Computed values

We ran HISS on the (101) surface of ScNi2Ge3 (I4/mmm) (7.7 Å film) (remark: doubtful: it includes the strain energy of another functional's geometry) and found that its γ<sub>surf</sub> is 1.62 J/m2.
When Sr on the Rb site in RbGaCr<sub>2</sub>O<sub>8</sub> (C2/m, monoclinic) (1 in 4) is calculated with r2SCAN, the total spin moment per cell is 1 μB and the largest local magnetic moment (spin contribution) is 0.332 μB.
We ran PBEsol on a (110) film of Sr2PdCuAs4 (about 8 Å thick (on the ordered crystal's own axes)) and found that its work function φ is 3.78 eV.
When Pd substituting for Zn in chalcopyrite ZnGeP2 (I-42d) (1 in 8) is calculated with optB88-vdW (remark: doubtful: it includes the strain energy of another functional's geometry), the energy of substitution is 0.98 eV.
When ordered HfTa<sub>2.5</sub>Nb<sub>0.5</sub>C<sub>3</sub> (R3m, rhombohedral) (far pair) is calculated with PET-OMAD-S (machine-learned potential), the pair binding energy (negative = bound) is 0.017 eV.
When Zr on the Nb site (site 2 of 3) in Nb<sub>5</sub>Cr (Cmmm, orthorhombic) (5% Zr) is calculated with r²SCAN+rVV10, the average DOS within approximately ±0.4 eV of the Fermi level is 1.208 states/eV per atom.
We ran r²SCAN+D3(BJ)-ATM on a two-dimensional (2D) nanosheet of SnSSe (C2/m, monoclinic) (2 layers) and found that its theoretical lowest direct bandgap is 1.262 eV.
When Sc on the Nb site in Cu3Au-type NbIr<sub>3</sub> (1 in 8) is calculated with r2SCAN, the average DOS within approximately ±0.4 eV of the Fermi level is 0.446 states/eV per atom.
When InAlBSb<sub>3</sub> (Imm2, orthorhombic) is calculated with r2SCAN, the mean atomic volume is 27.2 Å³ per atom.
We ran HSE06 on a (11-20) slab of nickel trifluoride (about 10 Å thick, with Br for the outermost F) and found that its largest local magnetic moment (spin contribution) is 1.718 μB.
When Bi6SeS5Te3 (Cm) is calculated with HSE06+D3, the theoretical E<sub>gap</sub> is 1.13 eV.
We ran HSE06 on a (10-10) film of Mg6La2Ge3 (about 7 Å thick (on the ordered crystal's own axes), with Sn for the outermost Ge) (remark: doubtful: this k-mesh is coarse for a metal) and found that its work function φ is 3.88 eV.
When a neutral C interstitial in Rh3IrGe4 (Pm) (32-atom cell, from the pure elements) is calculated with PET-OMat-S (machine-learned potential), the E<sub>f</sub> is 2.31 eV.
When a (100) slab of La<sub>2</sub>Mn<sub>2</sub>O<sub>3</sub>Se<sub>2</sub> (I4/mmm, tetragonal) (4.0 Å film) is calculated with HSE06 (remark: not the ground state), the net spin moment is 1.11 Bohr magnetons per atom.
We ran LDA on a sheet of Pt3S2Te4 (remark: doubtful: it includes the strain energy of another functional's geometry) and found that its E<sub>f</sub> is -0.31 eV/atom.
When a (100) slab of barium thioaluminate (I422, tetragonal) (15.3 Å film) is calculated with HSE06, the CBM depth below vacuum is 2.40 eV.
We ran GAM on a (010) slab of CsTl<sub>4</sub>I<sub>5</sub> (Immm, orthorhombic) (10.6 Å film) and found that its CBM depth below vacuum is 2.45 eV.
When a (110) slab of HfIrCoIn (F-43m, cubic) (4.5 Å film) is calculated with HSE06, the theoretical E<sub>gap</sub> is 0.00 eV.
We ran LDA on Pd on the Ag site in Ca<sub>2</sub>AgSi<sub>3</sub> (Fmmm, orthorhombic) (1 in 4) and found that its average DOS within approximately ±0.4 eV of the Fermi level is 0.270 states/eV per atom.
We ran PBEsol on the (101) surface of FeIr4Zn (P4/mmm) (10.5 Å film) (remark: not the ground state) and found that its net spin moment is 0.36 Bohr magnetons per atom.
When P on the Te site in silver bismuth telluride (R-3m, rhombohedral) (1 in 14) is calculated with SevenNet-0 (machine-learned potential), the energy of substitution is 0.76 eV.
When a neutral Pt monovacancy (site 5 of 5) in ordered PtSSe<sub>0.8</sub>Te<sub>0.2</sub> (P3m1, trigonal) (45-atom cell) is calculated with r²SCAN+D3(BJ)-ATM, the average DOS within approximately ±0.4 eV of the Fermi level is 0.284 states/eV per atom.
When Cd on the Bi site in RhPdBi<sub>4</sub> (P4/mmm, tetragonal) (1 in 16) is calculated with PBEsol, the energy of substitution is 0.47 eV.
We ran r2SCAN on the (010) surface of ScCr2Te4 (C2/m) (9.9 Å film) and found that its average distance from each atom to its closest neighbor is 2.722 Å, its z<sub>max</sub> − z<sub>min</sub> of the slab's atomic positions is 8.700 Å and its smallest interatomic separation is 2.643 Å.